First-principles data

r2SCAN+rVV10 run on clean anatase TiO2(101) surface, surface O atom (bonded to Ti, and to Mo of the adsorbate; 0.3 Å above the adsorbate-free surface's top heavy atom) beside reacted MoF6 (split into F5Mo (on O and Ti) and F (on Ti)), coverage 0.86 per nm² (remark: other products may be lower) finished: interatomic distance between bonded O and Ti atoms = 2.11 Å, length of the O-Mo bond to the adsorbed species = 1.73 Å
r2SCAN+rVV10 run on pristine TiN(100), O atom (bonded to Ti of the surface; one of 3 alike) of reacted O3 (split into 3 × O (on Ti)), coverage 0.86 per nm² (remark: other products may be lower) finished: bond length between adsorbate O and surface Ti = 1.62 Å, z − z(top heavy atom of the adsorbate-free surface) = 2.1 Å